Simulation summary

We ran r2SCAN+U+rVV10 and PBEsol+U on CoBr2·2H2O [C2/m] and found that its wavenumber of the highest-lying longitudinal polar phonon is 3631 1/cm.
We ran DFT-r2SCAN on NASICON-type Na4Zr2Ge3O12 and found that its wavenumber of the highest-lying longitudinal polar phonon is 950 1/cm.
When BiCdO2Cl [P2_1/m] is calculated with r2SCAN and r2SCAN+rVV10, the wavenumber of the highest-lying longitudinal polar phonon is 580 1/cm.
When SrLaZnRuO6 [Pc] is calculated with r2SCAN and HSE06, the wavenumber of the highest-lying longitudinal polar phonon is 714 1/cm.
We ran DFT-r2SCAN on InGa2F9 [P321] and found that its wavenumber of the highest-lying longitudinal polar phonon is 655 1/cm.
We ran DFT-r2SCAN on Ga7BN8 [Cm] and found that its wavenumber of the highest-lying longitudinal polar phonon is 836 1/cm.
We ran r2SCAN and r2SCAN+rVV10 on MgGaAlTeSe3 [P1] and found that its wavenumber of the highest-lying longitudinal polar phonon is 381 1/cm.
We ran DFT-r2SCAN on Dy2ZnS4 [Pnma] and found that its wavenumber of the highest-lying longitudinal polar phonon is 366 1/cm.